r2SCAN+U run on orthorhombic Fe₂GeO₅ in Cmcm finished: elastic constant C44 = 68.7 GPa, elastic constant C55 = 101 GPa, elastic constant C66 = 51.9 GPa
DFT-r2SCAN run on trigonal AlYTeO₆ in P-31c finished: shear modulus of elasticity = 86.1 GPa, E-modulus = 220 GPa, ν = 0.28, mass per unit volume = 5.28 g/cm³, K = 162 GPa, Ranganathan–Ostoja-Starzewski anisotropy index = 0.58
DFT-HSE06 run on tetragonal BiAcOSe₂ in P4/nmm finished: computed band gap = 1.03 eV
DFT-HSE06 run on monoclinic RhZnLa₂O₆ in P2₁/c finished: electron effective mass along the lightest direction = 1.3 m0, electron effective mass along the heaviest direction = 8.5 m0, electron density-of-states effective mass = 1.7 m0, N_c at 300 K = 5.4e+19 cm⁻³, effective mass of holes = 4.0 m0, smallest eigenvalue of the hole effective mass tensor = 2.8 m0
DFT-r2SCAN run on orthorhombic IrNi₂Mg in Cmmm finished: average net Bader charge per Mg atom = 1.58 e, average net Bader charge per Ni atom = -0.37 e, average net Bader charge per Ir atom = -0.84 e
DFT-r2SCAN run on tetragonal Au₂RhTi in P4/nmm finished: wavelength at the reflectance minimum = 670 nm, reflectivity at the dip = 52 %
r2SCAN+rVV10 run on BaRh in R-3m finished: reflectance at 450 nm = 47 %, reflectance at 550 nm = 42 %, reflectance at 633 nm = 41 %, reflectance at 650 nm = 42 %
DFT-r2SCAN run on tetragonal MnTi₁₀Sb₅ in I422 finished: average volume per atom = 18.1 Å³/atom
DFT-r2SCAN run on monoclinic Zn₂Pd₄Y₃ in C2/m finished: bandwidth of hyperbolic dispersion = 0.00 eV, average interband ε₂ between 800 and 2500 nm = 39
r2SCAN+U+rVV10 run on orthorhombic CoOCl₂ in Immm finished: magnetic moment on the cobalt atom = 2.29 μB, magnetic moment on the oxygen atom = 0.56 μB, magnetic moment on the chlorine atom = 0.21 μB
r2SCAN+rVV10 run on orthorhombic NpScCsS₅ in Cmcm finished: distance to the convex hull = 0.0 meV/atom, cohesive energy per atom = 4.93 eV atom⁻¹, mass per unit volume = 4.68 g/cm³, formation energy per atom including spin-orbit coupling = -1.764 eV atom⁻¹
DFT-r2SCAN run on orthorhombic AgMgBa₂ in Amm2 finished: ΔH_f = -0.12 eV atom⁻¹